| formula | space group | case | theory | result |
|---|---|---|---|---|
| ScMnFe | Imma, no. 74 | - | r²SCAN | Sc-3d N(E_F) per eV per Sc atom 0.88; Mn-3d N(E_F) per eV per Mn atom 0.77; Fe-3d N(E_F) per eV per Fe atom 0.83 |
| Nb2MnRu | Fm-3m, no. 225 | 99Ru nuclear gamma resonance (NGR) spectrum | r²SCAN | isomeric shift of ruthenium referred to Ru metal 0.24 mm/s; ruthenium nuclear quadrupole coupling e²Qq -0.12 mm/s; principal EFG component V_zz at the Ru site -1.59 ×10²¹ V/m²; quadrupole asymmetry parameter for ruthenium 0.00 |
| CaMg3Bi3 | R-3 | - | r2SCAN+rVV10 | average imaginary part of the interband relative permittivity (800–2500 nm) 8.7 |
| LiY(CO3)2 | C2/c, no. 15 | - | r2SCAN+SOC | SOC-induced valence-band spin splitting 0.00 meV; valence-band spin-splitting strength α_v 0.00 eV Å; spin-splitting energy ΔE (CB) 0.00 meV; spin-splitting strength α in the conduction band 0.00 eV Å |